Computed values

Task: estimate the DFT-HSE06 result for the (100) surface of Li2SrGeS4 (space group I-42m) (ending in 2 S over Li2SrGe, from the bulk band edges).
Answer: IP 7.20 eV

Q: What does DFT-r2SCAN give for the (101) surface of In2TiO5 (space group Pnma) (ending in TiO2 over InO, from the bulk band edges)?
A: The IP is 7.05 eV.

Q: What does DFT-r2SCAN give for the (100) surface of Ba3Bi2(PO4)4 (space group C2/c) (ending in half a plane of Ba over O, from the bulk band edges)?
A: The IP is 4.92 eV.

Task: estimate the DFT-r2SCAN result for the (001) surface of monoclinic DyMoO4Cl (space group C2/m, no. 12) (O termination above Mo, from the bulk band edges) (remark: 4f levels left out).
Answer: IP 8.21 eV

Q: What does r2SCAN+rVV10 give for the (100) surface of Mg3CdTe4 (space group P-4m2) (ending in Mg2Te2 over MgCdTe2, from the bulk band edges)?
A: The IP is 5.91 eV.

Task: estimate the DFT-HSE06 result for the (0001) surface of trigonal SrRhTeO6 (space group P312, no. 149) (a half-occupied layer of Sr termination above 3 O, from the bulk band edges).
Answer: IP 4.51 eV

Q: What does DFT-r2SCAN give for the (10-11) surface of LiMg2RuH7 (space group P63/mmc) (ending in H (out of MgH2) over MgH (out of MgH2), Li (out of LiMgH3) and 2 H, from the bulk band edges)?
A: The IP is 5.36 eV.

Q: What does DFT-HSE06 give for the (11-2) surface of Cu3GaAl2Se6 (space group C2) (ending in 3 Se over 3 Al, 3 Se and Ga2Al, from the bulk band edges)?
A: The IP is 5.91 eV.